With r2SCAN+rVV10, we obtain for rhombohedral vanadium monoselenide [#166] a largest atomic moment of 2.43 μB, a magnetisation of 0.00 T and a lead of parallel spins over the best other order of -217.1 meV per magnetic atom.
With the RPA on the volume (on r2SCAN's orbitals), we obtain for orthorhombic Co2MnO5(OH) [#31] a volume by the RPA of 8.16 Å³ per atom.
Calculations on monoclinic Y4GaN5 [#14] with r2SCAN yield a formation energy of -1.60 eV per atom.
Calculations on triclinic Mn4GaGeW2O12 [#2] with r2SCAN+U yield a density of 7.30 g/cm³ and an energy above competing phases of 105 meV/atom.
With PBEsol, we obtain for chalcopyrite zinc tin nitride (102) a surface energy of 1.68 J/m².
With r2SCAN, by a search for non-collinear orders, we obtain for FeRu2Pd [P-6m2] a net moment with spins free to turn of 0.00 μB per formula unit.
Calculations on tetragonal BaGd2PdO5 [#127] with HSE06 yield a computed band gap of 3.95 eV.
Calculations on TiIrSiO6 [P42nm] with r2SCAN+U yield a formation energy of -2.36 eV per atom.
With HSE06, we obtain for monoclinic Li3B4O6N [#9] a computed least direct gap of 9.50 eV.
Calculations on Ca9La2O9 [I4/mmm] with r2SCAN yield a volume of 16.0 Å³ per atom.
With r2SCAN+U, we obtain for rhombohedral bismuth manganite [#146] a formation energy of -1.68 eV per atom.
Calculations on cubic BaSrRuNbO6 [#216] with r2SCAN yield a volume of 13.0 Å³ per atom.
With r2SCAN+rVV10, we obtain for tetragonal Co2PtS3 [#115] a volume of 17.8 Å³ per atom.
Calculations on orthorhombic Nd2Fe3CoSi4 (131) [#21] with r2SCAN yield a surface energy of 1.46 J/m².
With r2SCAN, we obtain for Nb6Mn6GeSi5 [P-62m] a magnetic moment of 0.28 μB per atom.
With r2SCAN+U, we obtain for monoclinic Ti2RuO6 [#14] a volume of 10.6 Å³ per atom.